{"compound": "gas-phase dissociation AlMe2(dmp)⁺ → AlMe2⁺ + dmp", "system": "dmp: 3-dimethylaminopropyl", "method": "ωB97M-V//ωB97X-D3(BJ)", "remark": "not checked against measurements", "dissociation energy at 0 K [eV]": 3.03}